1. cubic BN, O(N)–Si(B) center, charge +1, spin 1/2, about Cs symmetry, nucleus: N with 3 B at 1.56 to 1.57 Å and 1 Si at 1.69 Å, 3.09 Å from the atom with the most spin, mean of 2 alike: hybrid DFT (HSE06) (remark: this charge is never the stable one) l = 1 component of the spin population in the atom's PAW sphere 0.008 electrons
2. an extra Ga atom in amorphous TiN, relaxed from the largest voids, mean over sites: PBEsol on r2SCAN geometries (remark: not checked against measurements; a learned potential made the glass; an estimate, as the glass settled further at some sites; the glass settled further at some sites) solution energy with bulk gallium as the reference state 1.19 eV
3. diamond cubic Si, Pt(Si)–Te(Si) center, net spin 0 μB at charge +2 and 1 μB at charge +1: DFT (r2SCAN) (remark: this method missed its lab check) (2+/+) CTL above the VBM 0.09 eV, (2+/+) CTL below the CBM 0.69 eV
4. hexagonal GaN, Be(Ga)–Zn(Ga) center, net spin 1 μB at charge -1 and 0 μB at charge -2: HISS (remark: the pair isn't bound at some charges) total mass-weighted distortion ΔQ (-1/-2) 2.55 amu^½ Å, ΔR_max between charge states -1 and -2 0.26 Å